{"formula": "Sr2AuC", "sg": "Cmcm", "case": "(001) surface, 5.0 Å film", "xc": "MACE-MPA-0 (machine-learned potential)", "surface energy [J/m2]": 0.42}
{"formula": "SiTiN2", "sg": "R-3m", "case": "(11-20) surface, 4.2 Å film", "xc": "DFT-PBE", "surface energy [J/m2]": 2.36}
{"formula": "Cd2ZnTe3", "sg": "P3m1", "case": "(11-20) surface, 6.9 Å film", "xc": "PET-MAD-S 1.6+D3(BJ) (machine-learned potential)", "surface energy [J/m2]": 0.42}
{"formula": "Mo3InTe3(0001) slab", "sg": "P6_3/m", "case": "11.4 Å thick film", "xc": "PET-OMAD-S (machine-learned potential)", "surface energy [J/m2]": 0.87}
{"formula": "TiB", "sg": "Pnma", "case": "(001) surface, 6.8 Å film", "xc": "MACE-MPA-0 (machine-learned potential)", "surface energy [J/m2]": 3.01}
{"formula": "fluorite-type PtAl2(111) slab", "sg": "Fm-3m", "case": "13.6 Å thick film", "xc": "RPBE", "remark": "doubtful: it includes the strain energy of another functional's geometry", "surface energy [J/m2]": 1.11}
{"formula": "Ga2AlAsSb2", "sg": "Imm2", "case": "(100) surface, 8.6 Å film", "xc": "DFT-PBE", "surface energy [J/m2]": 0.50}
{"formula": "HfSiC2(11-20) slab", "sg": "R3m", "case": "6.6 Å thick film", "xc": "DFT-PBEsol", "remark": "doubtful: it includes the strain energy of another functional's geometry", "surface energy [J/m2]": 1.74}
{"formula": "AgCu2AuSn2", "sg": "I4mm", "case": "(100) surface, 8.4 Å film", "xc": "SevenNet-0 (machine-learned potential)", "surface energy [J/m2]": 0.63}
{"formula": "YTh3(111) slab", "sg": "Pm-3m", "case": "11.5 Å thick film", "xc": "DFT-r2SCAN", "surface energy [J/m2]": 1.00}
{"formula": "tetragonal AgGaS2(110) slab", "case": "6.1 Å thick film", "xc": "PET-MAD-S 1.6+D3(BJ) (machine-learned potential)", "surface energy [J/m2]": 0.63}
{"formula": "Ag(111) slab", "case": "4.8 Å thick film", "xc": "EAM (force field)", "surface energy [J/m2]": 0.91, "experimental value": "Ag (Fm-3m): mean surface energy = 1.14 J/m² (crystal-vapour)"}
{"formula": "W(110) slab", "case": "8.9 Å thick film", "xc": "PW91", "remark": "doubtful: it includes the strain energy of another functional's geometry", "surface energy [J/m2]": 3.28, "experimental value": "W (Im-3m): mean surface energy = 2.9 J/m² (crystal-vapor)"}
{"formula": "PtPd2Hg(010) slab", "sg": "C2/m", "case": "4.4 Å thick film", "xc": "DFT-PBE", "surface energy [J/m2]": 1.27}
{"formula": "WMoSi4(110) slab", "sg": "C2/m", "case": "8.9 Å thick film", "xc": "PET-MAD-S 1.6 (machine-learned potential)", "surface energy [J/m2]": 2.37}
{"formula": "AlCu(100) slab", "sg": "C2/m", "case": "3.8 Å thick film", "xc": "MACE-MPA-0 (machine-learned potential)", "surface energy [J/m2]": 1.20}